Calculated properties

crystal  system  functional  remark  solute segregation energy, referenced to an interstitial site in bulk Si (negative values favour segregation) [eV]
interstitial Cu at the Σ7 (321)[-111] symmetric tilt grain boundary in diamond-cubic Si  most stable interstitial site, charge 0, one solute atom per 1.66 nm²  DFT-r2SCAN  not checked against measurements  -0.70